r2SCAN-D4/SMD//B3LYP-D4 gives the aqueous Si(OH)3-F + H2O reaction (Si-F cleavage) (associative mechanism, in pure water, 6 extra water molecules treated explicitly) (remark: this method missed its lab check; in ωB97M-V/SMD it lies below a neighboring minimum, so is no barrier from that side) a Gibbs energy of the second transition state relative to the separated reactants (H transfer, 25 °C) of 26.8 kJ/mol.
HSE06+D3(BJ)//r2SCAN+rVV10 predicts that a single tungsten adatom supported on monolayer PtS2 in the 1T phase (remark: the same calculation in r2SCAN+rVV10 missed its lab check on metal adatoms; the adatom is metastable, as it's lower once it enters or rearranges the surface) has an adsorption energy from the free atom (negative if bound) of -3.795 eV.
DD-r2SCAN gives substitutional copper on the zinc site in zinc-blende ZnSe (M_tot = 1 μ_B at q = 0, M_tot = 0 μ_B at q = -1) (remark: such values missed their lab check) a relaxation energy (charge 0, from the geometry of charge -1) of 0.19 eV, a Huang Rhys factor (charge 0, from the geometry of charge -1) of 11, an effective phonon energy (charge 0, along the 0/-1 configuration coordinate) of 14 meV, a relaxation energy (charge -1, from the geometry of charge 0) of 0.21 eV, a Huang Rhys factor (charge -1, from the geometry of charge 0) of 12 and an effective phonon energy (charge -1, along the 0/-1 configuration coordinate) of 15 meV.
HISS gives a Si dangling bond (backed by one Ge, one O and one Si) near the interface of HfO2/SiO2 on Si0.75Ge0.25(001) strained to Si (0.6 Å into the Si0.75Ge0.25 from interface 1, the upper (001) face of Si0.75Ge0.25 against SiO2, total charge 0, reaction: Si• + H2O → Si-OH + H) (remark: one path at one site in one model; the released atom ends up bonded, not free; an end point may not be fully relaxed; the path dips below its end; the products have a lower arrangement; not checked against measurements) an energy of the final state relative to the neutral dangling bond alone and H2O in the gas of -0.10 eV.
r2SCAN predicts that an O atom (bonded to 1 In and 3 Zn; 2.97 Å from the defect) at interstitial H (charge -1; as H on metal; nearest metals Zn at 1.7 Å, In at 1.9 Å, In at 2.7 Å, In at 3.1 Å and In at 3.2 Å) in amorphous InZnO_x (In/Zn = 2/1) (remark: not checked against measurements; a learned potential made the glass; usually not the lowest form at this charge; without the cell's charged background, about 0.2 eV higher per unit of positive charge; with the core hole its sign may differ) has an initial-state O 1s binding-energy shift (relative to its element's mean in the defect-free film) of -0.05 eV and an initial-state O 1s binding-energy shift (relative to the same atom without the defect) of -0.08 eV.
transition-state theory on RPBE//r2SCAN+rVV10 predicts that the ligand transfer O* + PF5 → O-PF4* + F*, which hands F to a top Si atom (originally bonded to 4 O) on amorphous SiO2 containing 1.4 free OH per nm² (1.45 nm² surface cell) (remark: not checked against measurements; one patch of a glass that a learned potential made; the site is in a strained three-membered ring; the surface is metastable, as it has a lower form) has a log10 of the rate of crossing the barrier in s⁻¹ (from the gas at 1 Torr, per free site, 150 °C) of -11.0, a log10 of the rate of crossing the barrier in s⁻¹ (from the gas at 1 Torr, per free site, 250 °C) of -8.9 and a log10 of the rate of crossing the barrier in s⁻¹ (from the gas at 1 Torr, per free site, 350 °C) of -7.4.
r2SCAN+rVV10//rev-vdW-DF2 predicts that the dissociation of adsorbed OH into adsorbed H and O on the Si-terminated (112) surface of tetragonal WSi2 precovered with 14.5 O per nm² (surface cell area 1.24 nm²) (remark: the same calculation in rev-vdW-DF2 missed its lab check on clean surfaces' barriers; the surface itself rearranges; the layer rearranges into a lower form than its reference; the layer rearranges into a higher form than its reference, and a lower one may exist; the layer has a lower arrangement that the search missed; may include a further rebuilding of the surface) has a reverse activation barrier from the separately adsorbed products of 2.27 eV.
ωB97M-V/C-PCM//B3LYP-D4 gives aqueous scission of the Si-Si bond in Si(OH)2-Si by HF2⁻ together with NH4⁺ on the edge of a 10-atom silicon cage terminated with H, a cluster model of Si (100) (associative reaction path, 1 M etchant as a preformed complex, 3 added explicit waters) (remark: this method missed its lab check) a Gibbs energy barrier at 25 °C (largest rise from the reactants or any minimum reached first) of 57.8 kJ/mol and a log10 of the Eyring rate per bond in s⁻¹ (25 °C, 1 mol/L of preassociated etchant) of 2.7.
RPBE predicts that a single Ge adatom on Ti(0001) (remark: the same calculation in r2SCAN+rVV10 missed its lab check on barriers) has a hopping diffusion barrier in the easiest direction of 0.138 eV.
r2SCAN gives the gold interstitial in TiSi2 in Cmcm a Bader charge of Au of -2.72 e, a magnetic moment of Au of 0 μB, a relaxation volume of 30.4 Å³, a shortest Au-Si distance of 2.29 Å and a shortest Au-Ti distance of 2.78 Å.
rev-vdW-DF2 gives the band of the bend of OH bonded to Si (5 modes per cell) at the reacting site before the step O-H* + MoO2Cl2 → O-MoO2Cl* + HCl on fully OH-passivated Si(111) (one group on each first-layer atom) (cell area 1.2 nm²) (remark: not checked against measurements; an idealized termination) an infrared intensity (per cell, field normal to the surface) of 140 km/mol.
rev-vdW-DF2 predicts that the band of the C-C stretch of CH bonded to two C and Ir (mixed with the bend of CH bonded to two C and Ir; the lower in wavenumber of 2 such; one mode per cell) at the reacting site after the step RuCp2 → Ru(C5H5)* + C5H5* on Ir(111)-(2×2)-O (fcc hollow, 1/4 ML) (cell area 1.0 nm²) (remark: not checked against measurements; the product may have lower forms) has an infrared intensity (per cell, field normal to the surface) of 0.2 km/mol.